DFT results

compound & symmetry & theory & ΔE$_{f}$ [eV per atom] \\
\hline
Nb$_{10}$C$_{7}$ & C2/m, monoclinic & MACE-MPA-0 (machine-learned potential) & -0.56 \\
PdNiP & P4/nmm, tetragonal & r2SCAN & -0.49 \\